{"compound": "Mg₇Pd₃", "space_group": "Im3̄m", "method": "AM05", "remark": "doubtful", "density of states within about 0.4 eV of the Fermi energy [states/eV per atom]": 0.364}
{"compound": "Al₆CuIr₂Pt₃", "space_group": "Cmmm", "system": "lattice fixed to that of Pt₃Ni₂CuAl₆", "method": "vdW-DF-C09", "density of states within about 0.4 eV of the Fermi energy [states/eV per atom]": 0.301}
{"compound": "θ-Al2Cu", "space_group": "I4/mcm", "method": "PBEsol", "density of states within about 0.4 eV of the Fermi energy [states/eV per atom]": 0.340}
{"compound": "Fe₄NbTi₆W", "space_group": "I4/mmm", "method": "PBEsol", "density of states within about 0.4 eV of the Fermi energy [states/eV per atom]": 0.715}
{"compound": "CoPd₂", "space_group": "Cmcm", "system": "spiral order, spins rotating in 90° steps", "method": "WC", "density of states within about 0.4 eV of the Fermi energy [states/eV per atom]": 1.592, "max. atomic spin moment m_s [Bohr magnetons]": 1.983, "energy relative to the state initialized with parallel spins [meV per Co atom]": 191.0}
{"compound": "indium bismuthide", "space_group": "P2/m", "system": "P2/m chemical order, 42% hetero-pairs", "method": "HSE06", "density of states within about 0.4 eV of the Fermi energy [states/eV per atom]": 0.423}
{"compound": "CMoW", "space_group": "Pca2₁", "system": "-1.6% uniaxial strain parallel to [001]", "method": "vdW-DF2", "density of states within about 0.4 eV of the Fermi energy [states/eV per atom]": 0.552}
{"compound": "HfN₄VZr₂", "space_group": "Cm", "system": "-0.75% uniaxial strain parallel to [100]", "method": "HSE06", "density of states within about 0.4 eV of the Fermi energy [states/eV per atom]": 0.189, "max. atomic spin moment m_s [Bohr magnetons]": 1.875}